Calculated properties

transition state of the gas-phase protolysis TaH3Cp2 + HCl → TaH3CpCl + CpH, singlet path; ωB97X-D3(BJ); forming H–C bond length 1.14 Å; Mayer bond index for the forming H-C bond 0.78
transition state of the gas-phase protolysis Rh(CH2CHCHCH2)Cp + HCl → Rh(CH2CHCHCH2)Cl + CpH, singlet path; ωB97X-D3(BJ); forming H–C bond length 1.82 Å; Mayer bond index for the forming H-C bond 0.14